At the PBEsol + dilute-defect thermodynamics level, ZrSi (No. 63) (0.2 at.% Zr-rich) (remark: the same calculation in r2SCAN missed its lab check on diffusion in compounds) shows an effective activation energy at 300 °C of diffusion by the Si vacancy, formation plus migration (along c) of 1.21 eV, an effective activation energy at 300 °C of diffusion by the Zr antisite-vacancy pair, formation plus migration (along c) of 2.55 eV, an effective activation energy at 300 °C of diffusion by the divacancy, formation plus migration (along c) of 6.18 eV and an effective activation energy at 300 °C of diffusion by the Si interstitial, formation plus migration (along c) of 8.38 eV.